{"compound": "cubic Ir", "space_group": "Fm3̄m", "system": "randomly distributed B interstitials, 12.0 per 100 lattice sites, atoms at rest, averaged over directions", "method": "PBEsol + Kubo-Greenwood", "remark": "not checked against measurements; spin-orbit coupling, which is left out, would probably raise it", "residual (zero-temperature) resistivity [μΩ·cm]": 21.8, "residual electrical resistivity normalized by defect concentration [μΩ cm per % of sites]": 1.8}
{"compound": "AlSb", "space_group": "F-43m", "system": "P on Al's site", "method": "r2SCAN+rVV10 with HSE06 band edges", "highest stable charge state [e]": 2, "lowest stable net charge [e]": -1}
{"compound": "SiBrI₃ adsorbed on the Si-terminated (112) surface of tetragonal MoSi₂", "method": "rev-vdW-DF2", "remark": "this method missed its lab check", "binding energy to the surface (negative if bound) [eV]": -0.84, "formation energy (gas-phase reference states: HBr, SiH₄, HI, H₂) [eV]": -3.58}
{"compound": "dimer-reconstructed Si(100)-(2×1) surface with each dimer atom capped by one Br", "system": "etch step Br2(g) → Br (held as an anion, near the surface but with no covalent bond to it) + Br (on its neighbour Si and the site's own Si), with the surface's Si-Si (the named bond) parted (the first reaction of Br2 near the Si-Si back bond of (*Si)2SiBr2; once the site has reacted with 1 Br2), 1.18 nm² cell", "method": "r2SCAN+rVV10", "remark": "includes the strain of a crowded layer; one ligand starts as a bridge to another atom", "ΔZPE of activation from the adsorbed state [eV]": -0.02, "zero-point vibrational energy correction to the TS energy, with separated reactants as the zero of energy [eV]": -0.01, "zero-point energy correction to the pre-reaction adsorption energy [eV]": 0.01, "ΔE_ZPE for the reaction, from isolated reactants to product [eV]": 0.02}
{"compound": "a-Ga-Zn-O (cation ratio Ga:Zn = 1:5)", "system": "Zn atom (neighbours O at 1.96, 2.02 and 2.15 Å; H at 1.62 Å; nearest metal Zn at 2.81 Å; 1.62 Å from the defect) at interstitial H (charge -1; as H on metal; nearest metals Zn at 1.6 Å, Zn at 1.7 Å, Zn at 2.2 Å, Zn at 2.8 Å and Zn at 3.2 Å)", "method": "r2SCAN ΔSCF", "remark": "not checked against measurements; a learned potential made the glass; usually not the lowest form at this charge; includes a lasting rearrangement of the glass; without the cell's charged background, about 0.2 eV higher per unit of positive charge", "Zn 2p XPS binding energy shift vs. the mean over Zn atoms in the defect-free film [eV]": 0.48}
{"compound": "gas-phase ion-pair formation e⁻ + BH2(NEt2) → BH2⁻ + NEt2⁺ (rearranged) + e⁻", "method": "B2GP-PLYP-D3(BJ)//ωB97X-D3(BJ)", "remark": "not checked against measurements; a ground state's spin is unsure", "0 K thermochemical limit for the reaction [eV]": 10.46}
{"compound": "cubic Al", "space_group": "Fm3̄m", "system": "F_Al–H_i pair (with F off-center), 108-site supercell, 2.56 Å apart, sharing no host neighbours, F beside 3 Al, H beside 3 Al", "method": "r²SCAN", "relaxation volume difference ΔΩ_rel (pair minus sum of isolated defects) [Å³]": -1.8, "max. displacement of a matrix atom [Å]": 0.18, "net Bader charge of fluorine [e]": -1.04, "minimum F-Al distance [Å]": 1.95, "off-center displacement of F [Å]": 1.56, "net Bader charge of hydrogen [e]": -0.97}
{"compound": "GaF(NH₂)⁺ + F + 2e⁻ channel in electron ionization of gaseous GaF₂(NH₂)", "method": "CCSD(T)//ωB97X-D3(BJ)", "remark": "not checked against measurements", "0 K thermochemical limit for the reaction [eV]": 13.38}
{"compound": "the reaction CCO* → CO* + C* on Mo(110)", "method": "harmonic transition-state theory on RPBE//rev-vdW-DF2", "log10 k_f(200 °C) in s⁻¹": 7.0, "log10 k_f(300 °C) in s⁻¹": 8.2, "log10 k_f(400 °C) in s⁻¹": 9.1, "common logarithm of the rate constant of the back reaction in s⁻¹ per site, at 300 °C and unit coverages": 5.4}
{"compound": "amorphous In₂O₃", "system": "In atom (neighbours O at 2.08, 2.11, 2.11, 2.15 and 2.21 Å; nearest metal In at 3.12 Å; 2.4 Å from the defect) at interstitial H (charge +1; as a hydroxyl; nearest metals In at 2.4 Å, In at 2.4 Å, In at 2.8 Å, In at 2.9 Å and In at 3.3 Å)", "method": "r²SCAN", "remark": "not checked against measurements; a learned potential made the glass; without the cell's charged background, about 0.2 eV higher per unit of positive charge; with the core hole its sign may differ", "In 1s XPS binding energy shift (initial-state approximation) referenced to the mean of all In sites in the defect-free film [eV]": 0.12, "initial-state In 1s core-level binding energy shift relative to the same atom in the defect-free structure [eV]": 0.37}
{"compound": "electron-attachment-induced CO loss from gas-phase MoBr(CO)₄ giving MoBr(CO)₃⁻", "method": "ωB97M-V//ωB97X-D3(BJ)", "remark": "not checked against measurements", "0 K thermochemical limit for the reaction [eV]": -2.27}
{"compound": "W_5/α-Al₂O₃(0001) (clean surface)", "system": "unreacted with the surface", "method": "rev-vdW-DF2", "remark": "the same calculation in r2SCAN+rVV10 missed its lab check; the flat form isn't level", "energy of the heaped or upright form less the flat-lying form [eV]": -0.78}